DFT results

| crystal | symmetry | system | method | remark | highest zone-center phonon [cm⁻¹] |
|---|---|---|---|---|---|
| rhombohedral CaCdPH | R-3m | on the lattice of CaZnPH | PBEsol | without LO-TO splitting | 1250 |
| Fe2PtPd | P4/mmm | - | r2SCAN | without LO-TO splitting | 245 |
| rhombohedral Ba₃NiO₄ | R-3c | +2.4% uniaxial strain along [11-20], other dimensions held | HSE06 | without LO-TO splitting | 682 |
| tetragonal TaMoN | P4/nmm | - | HSE06 | without LO-TO splitting | 618 |